DFT results

* clean m-HfO₂(1̄11) surface with an adsorbed Mo_6 cluster, unreacted on the surface: PBEsol (remark: the same calculation in r2SCAN+rVV10 missed its lab check) energy of the heaped or upright form less the flat-lying form -1.66 eV
* Pt_S defect in a free-standing 1T-PtS₂ monolayer: rev-vdW-DF2 (remark: depends on the cell's size; not checked against measurements) formation energy when neutral (from fcc Pt and α-S) 2.00 eV, ΔE_f, neutral charge state, Pt-rich conditions 1.50 eV, ΔE_f, neutral charge state, S-rich conditions 2.99 eV
* shorted metal-ferroelectric-metal structure of Pca2_1 Hf₀.₅Zr₀.₅O₂(001) with Re(0001) as top and bottom electrodes, abrupt monodomain MFM stack, ordered alloy of 8 cation layers, hcp Re strained to the ferroelectric's lattice, P with respect to cubic fluorite: r²SCAN+rVV10 (remark: the same calculation in HSE06 missed its lab check; the electrode is strained by up to 5.5%) conduction-band offset from the electrode Fermi level (P away from the interface) 1.67 eV, electron barrier Φ_e at the interface with positive bound polarization charge 2.26 eV, hole Schottky barrier height with polarization pointing away from the interface 2.97 eV, Φ_p (P pointing toward the interface) 2.37 eV
* surface decomposition of AlH(CH₃)I* to AlH(CH₃)* + I* on the Al termination of Al₃Ta(110): RPBE//rev-vdW-DF2 (remark: this method puts whole depositions too far uphill) Δ_rE for separately adsorbed species 0.20 eV
* a-InGaZnO₄ obtained at a quenching rate of 3 K ps⁻¹, In atom (bonded to 5 O; to 6 O without the defect; 2.47 Å from the defect) at an O vacancy (charge +2; the missing O was bonded to 1 In and 2 Ga; nearest metals Ga at 2.2 Å, In at 2.5 Å, Ga at 2.7 Å, Ga at 3.2 Å and In at 3.7 Å): r2SCAN (remark: such values missed their lab check, which had only other elements; a learned potential made the glass; includes a lasting rearrangement of the glass) ¹¹⁵In NMR quadrupolar coupling parameter C_Q 188 MHz, η_Q 0.76
* H/Si₀.₅Ge₀.₅(100)-(2×1) with two H per dimer, one on each atom, surface Si atom (bonded to H and 2 Ge, and to F of the adsorbate; 0.1 Å above the adsorbate-free surface's top heavy atom) beside reacted XeF2 (split into Xe (with no bond to the surface), F (on Si) and F (on Ge)), adsorbate coverage of 0.82 per nm²: r²SCAN ΔSCF on r²SCAN+rVV10 geometries (remark: its lab check passed, but had no case like this; one random arrangement of the alloy; other products may be lower) Si 2p3/2 core-electron binding energy (CEBE) from the adsorbate-free substrate's vacuum level on a scale anchored to one measured line 105.34 eV, Si 2p3/2 chemical shift referenced to the substrate's own Si 2p3/2 line 1.38 eV, Si 2p3/2 CLS in the initial-state approximation, relative to the substrate peak 0.70 eV, final-state relaxation term in BE(Si 2p3/2) − BE(substrate Si 2p3/2) 0.68 eV
* N-doped amorphous In-Ga-O (one N_O, In:Ga = 2:1), O site originally coordinated by Ga (1.81 Å) and two In (2.14 and 2.28 Å): r2SCAN (remark: a learned potential made the glass; not checked against measurements, and a related check on crystals missed; a single hole may be bound too weakly; one site in one model) correlation energy U including structural relaxation 0.90 eV
* polar orthorhombic ZrO₂, Zn interstitial: r2SCAN Bader charge of the Zn atom in charge state +2 1.22 e, Bader charge of the Zn atom in charge state 0 0.49 e
* gas-phase reaction ScCp2Et → ScCp2 + Et: a collision-limit estimate on ωB97M-V//PBE0-D3(BJ) (remark: not checked against measurements) log10 of the upper limit to the high-pressure-limit rate constant (s⁻¹) at 200 °C -6.5, log10 of the upper limit to the high-pressure-limit rate constant (s⁻¹) at 300 °C -1.9, log10 of the upper limit to the high-pressure-limit rate constant (s⁻¹) at 400 °C 1.4
* indium solute at the Σ9 (114)[11̄0] coincidence-site-lattice symmetric tilt boundary in bcc molybdenum, solute replacing Mo at 1.3 Å from the GB plane, coverage of 1 atom per 0.84 nm²: r2SCAN (remark: this method missed its lab check) energy of the segregated solute minus that of the solute on a substitutional site in bulk Mo -0.17 eV
* zinc blende GaN with In on 41.7% of the cation sites, stress-free, one quasi-random Ga28In20N48 cell: HSE06 on r²SCAN+rVV10 geometries (remark: not checked against measurements) VBM relative to wurtzite, aligned at the anions 0.01 eV, CBM relative to wurtzite CBM (aligned at the anions) -0.17 eV
* amorphous indium-zinc oxide (1:2 In:Zn), In atom (bonded to 6 O; 3.99 Å from the defect) at interstitial H (charge -1; as H on metal; nearest metals In at 1.9 Å, In at 1.9 Å, In at 3.1 Å, Zn at 3.1 Å and Zn at 3.2 Å): r2SCAN (remark: not checked against measurements; a learned potential made the glass; usually not the lowest form at this charge; without the cell's charged background, about 0.2 eV higher per unit of positive charge; with the core hole its sign may differ) In 1s BE shift (initial state only) vs. mean In BE of the defect-free film 0.07 eV, defect-induced initial-state shift in the In 1s binding energy of the same atom 0.12 eV
* CH₂NH on Ni-terminated δ-Ni₂Si(100), axes b < a < c: detailed balance with unit sticking on RPBE//rev-vdW-DF2 (remark: the same calculation in rev-vdW-DF2 missed its lab check on binding energies) desorption rate constant at 200 °C, log10(k/s⁻¹) 9.9, desorption rate constant at 300 °C, log10(k/s⁻¹) 11.2, desorption rate constant at 400 °C, log10(k/s⁻¹) 12.1
* amorphous indium-gallium oxide (1:1 In:Ga), Ga atom (with a share of the trapped electrons; neighbours O at 1.86, 1.88 and 1.97 Å; nearest metal Ga at 2.58 Å; 1.53 Å from the defect) at an O vacancy (charge 0; the missing O was bonded to 1 In and 2 Ga; nearest metals Ga at 1.5 Å, Ga at 1.6 Å, In at 2.3 Å, In at 3.5 Å and Ga at 3.6 Å): r2SCAN (remark: such values missed their lab check; a learned potential made the glass; includes a lasting rearrangement of the glass) ⁷¹Ga quadrupole coupling C_Q (eQV_zz/h) 23.8 MHz, η_Q 0.39
* single Zn-for-Cu substitution 1.0 Å under the terminating Al plane of θ-CuAl₂(001): rev-vdW-DF2 (remark: this method missed its lab check on pure metals) substitution energy of Zn for Cu relative to bulk Zn and bulk Cu 0.49 eV, segregation energy E_seg with respect to the same type of site at a depth of 3.5 Å (negative if this site is favoured) -0.14 eV
* 180° domain wall on the (213̄0) plane in wurtzite AlN, an IDB* broken by a kink at every 2.5 cells, which steps forward by shifting these kinks along, with both directions across the polar axis strained by -4%: r²SCAN+rVV10 (remark: this method missed its lab check) domain-wall expansion (wall-normal) 3 pm
* free pair of neutral helium and mercury atoms, lowest-energy state found, with respect to the isolated atoms: scalar-relativistic LDA (remark: not checked against measurements) energy relative to the separated atoms at R = 2.4 Å 0.145 eV, energy relative to the separated atoms at R = 2.6 Å 0.054 eV, energy relative to the separated atoms at R = 2.8 Å 0.010 eV, energy relative to the separated atoms at R = 3 Å -0.009 eV
* Gd,Ga-codoped polar orthorhombic (Pca2_1) Hf₀.₅Zr₀.₅O₂ with Gd on 3.12% and Ga on 3.12% of the cation sites and compensating vacancies on 1.56% of the O sites, fully relaxed, single Hf₁₅Zr₁₅GdGaO₆₃ SQS: LDA one third of the trace of the static dielectric tensor at fixed strain 24.1, ε_11^S (static, a = long axis) 20.6, ε_22(0), electronic plus ionic, at fixed strain 25.3, static k value along the polar c axis at fixed strain 26.5
* a-InGaZnO (In:Ga:Zn = 2:1:1), O atom (bonded to 1 In, 1 Ga and 2 Zn; 2.76 Å from the defect) at an O vacancy (charge 0; the missing O was bonded to 2 In and 1 Ga; nearest metals Ga at 1.6 Å, In at 1.9 Å, In at 2.6 Å, Zn at 2.7 Å and Zn at 2.9 Å): r2SCAN (remark: such values missed their lab check; a learned potential made the glass) C_Q (e²qQ/h) of ¹⁷O -1.61 MHz, η_Q 0.37
* gas-phase reaction YCl2(NEt2) → YCl2 + NEt2: a collision-limit estimate on PBE0-D3(BJ) (remark: not checked against measurements) log10 of the upper limit to the high-pressure-limit rate constant (s⁻¹) at 200 °C -20.2, log10 of the upper limit to the high-pressure-limit rate constant (s⁻¹) at 300 °C -13.3, log10 of the upper limit to the high-pressure-limit rate constant (s⁻¹) at 400 °C -8.5
* N2 O1 Si2 (#36), pair made of Al substituting for Si and an O monovacancy, charge -1, atom: Al with 3 N at 1.85 to 1.87 Å, part of the defect: PBEsol ΔSCF on r²SCAN geometries (remark: such values missed their lab check, which had only other elements) Al 2p binding energy minus that of aluminum substituting for silicon in charge state -1 0.14 eV
* cyclo[CCCHCHCHCH]* → CCHCHCHCHC* on Ru(101̄5): rev-vdW-DF2 (remark: this method missed its lab check) E_a from the adsorbed reactant 0.61 eV
* α-cristobalite SiO₂(101) surface with a single-silanol density of 4.9 nm⁻², reaction O-MoCl4* + Si2H6 → O-MoHCl3* + SiH2(SiH3)Cl (ligand swap with a co-reactant; following O-H* + MoCl5 → O-MoCl4* + HCl; the grafted Mo is bonded to one O of the surface), 1.63 nm² simulation cell: transition-state theory on r²SCAN+rVV10 (remark: not checked against measurements) log rate (base 10, s⁻¹ per free site) with the gas at 1 Torr as the initial state, at 100 °C -4.1, log rate (base 10, s⁻¹ per free site) with the gas at 1 Torr as the initial state, at 200 °C -2.9, log rate (base 10, s⁻¹ per free site) with the gas at 1 Torr as the initial state, at 300 °C -2.2, log rate (base 10, s⁻¹ per free site) with the gas at 1 Torr as the initial state, at 400 °C -1.6, lg(k/s⁻¹), adsorbed state → TS, at 100 °C 2.5, lg(k/s⁻¹), adsorbed state → TS, at 200 °C 4.3
* clean CoSi₂(111) surface with Si–Co–Si trilayer termination, surface Co atom (bonded to 7 Si, and to Si of the adsorbate; 0.4 Å below the adsorbate-free surface's top heavy atom) beside reacted SiHMe3 (split into C3H9Si (on Co) and H (on Co and Si)), adsorbate coverage of 0.91 per nm²: RPBE ΔSCF on r²SCAN+rVV10 geometries (remark: its lab check passed, but had no case like this; its calibration, in a metal, may not carry over; other products may be lower) Co 2p3/2 core-level binding energy relative to E_F (calibrated against one experimental peak) 778.55 eV